Simulation summary

According to DFT-r2SCAN, Mg₅In₆Ga [Immm] has an interband ε2 (0.5 eV) of 136, an interband ε2 (0.75 eV) of 72, an interband ε2 (1 eV) of 49, an interband ε2 (1.25 eV) of 48, an interband ε2 (1.5 eV) of 42 and an interband ε2 (2 eV) of 21.
At the r2SCAN+U+rVV10 level, Na₃Tl₃NiBr₈ [R-3m] shows a distance to the next valence band of its spin of 0.28 eV.
According to DFT-r2SCAN, Sc₃Zr₃IrTe₂ [P-62m] has a states at the Fermi level per eV per atom of its element (Sc 3d) of 0.79, a states at the Fermi level per eV per atom of its element (Zr 4d) of 0.91, a states at the Fermi level per eV per atom of its element (Ir 5d) of 0.25, a states at the Fermi level per eV per atom of its element (Te 5s) of 0.004 and a states at the Fermi level per eV per atom of its element (Te 5p) of 0.064.
According to DFT-r2SCAN, Mg2NiGa8 [P4/mmm] has a states at the Fermi level per eV per atom of its element (Ni 3d) of 0.37, a states at the Fermi level per eV per atom of its element (Ga 4s) of 0.10 and a states at the Fermi level per eV per atom of its element (Ga 4p) of 0.24.
At the r2SCAN+rVV10 level, BiAuSe2 [R-3m] shows a hole mass (in the ab plane) of 1.0 m_e and a hole mass (along c) of 0.47 m_e.
According to DFT-r2SCAN, TiV₆Ga [Amm2] has a plasma frequency of 2.45 eV, a rms Fermi velocity of 1.95 ×10⁵ m/s, a resistivity times mean free path of 17.4 ×10⁻¹⁶ Ω m², a lowest plasma frequency of 2.34 eV, a highest plasma frequency of 2.63 eV and a resistivity times mean free path along best axis of 14.3 ×10⁻¹⁶ Ω m².
At the r2SCAN+rVV10 level, CsKSnSeS₂ [C2/m] shows a gap slope with pressure of 62.8 meV/GPa, a calculated gap slope with log volume of -1.07 eV, a calculated least direct gap slope with log volume of -0.16 eV and a hydrostatic bulk modulus of 17.0 GPa.
At the DFT-r2SCAN level, Co₈IrS₈ [Fm-3m] shows a plasma frequency of 2.01 eV, a rms Fermi velocity of 2.82 ×10⁵ m/s and a resistivity times mean free path of 35.0 ×10⁻¹⁶ Ω m².
According to r2SCAN+U, KCoF₆ [R-3m] has an electrons per atom (filled shells, K 3p) of 6.0, a band centre from the valence band top (filled shells, K 3p) of -8.86 eV, an electrons per atom (filled shells, Co 3d) of 6.5, a band centre from the valence band top (filled shells, Co 3d) of -4.69 eV, an electrons per atom (filled shells, F 2p) of 5.5 and a band centre from the valence band top (filled shells, F 2p) of -1.72 eV.
According to r2SCAN+U, Mn₇(HPO₄)₄(PO₄)₂ [P-1] has a mean Bader basin volume (Mn) of 10.5 Å³, a mean Bader basin volume (H) of 1.2 Å³, a mean Bader basin volume (P) of 2.8 Å³ and a mean Bader basin volume (O) of 14.8 Å³.
At the r2SCAN+U level, Fe₃TiO₆ [P1] shows a bulk modulus of 201 GPa.
At the DFT-r2SCAN level, Pd8Sn2Sb [C2/m] shows a volume of 16.7 Å³/atom.
At the r2SCAN+U+rVV10 level, RbMnRhCl₆ [P312] shows a net moment of 0.56 μB/atom.
At the DFT-r2SCAN level, AgCu₂PS₄ [Pmn2₁] shows a r2SCAN gap without the coupling of 1.52 eV.
At the r2SCAN+U+rVV10 level, Mn₂F₇ [P-1] shows a shear modulus of 9.5 GPa, a Young's modulus of 25.1 GPa, a Poisson ratio of 0.32, a density of 3.40 g/cm³, a hydrostatic bulk modulus of 20.1 GPa and a universal anisotropy index of 2.7.
According to DFT-r2SCAN, Sr₂MgSn₂ [C2/m] has a resistivity times mean free path along worst axis of 548 ×10⁻¹⁶ Ω m².